Task: estimate the HSE06 result for a nearest-neighbor Ga(Zr)–Ti(Zr) pair in monoclinic ZrO2 (charge 0, spin 1/2, about C1 symmetry, nucleus: Zr with 7 O at 2.05 to 2.23 Å, 2.15 Å from the atom with the most spin) (remark: hardly checked against measurements for such a metal; a lower, rearranged state exists; the isotropic part is numerically unsure by about 3 MHz; the isotropic part lacks core polarization).
Answer: principal ⁹¹Zr hyperfine value (smallest in size) 11.3 MHz, principal ⁹¹Zr hyperfine value (middle in size) 11.7 MHz and principal ⁹¹Zr hyperfine value (largest in size) 12.3 MHz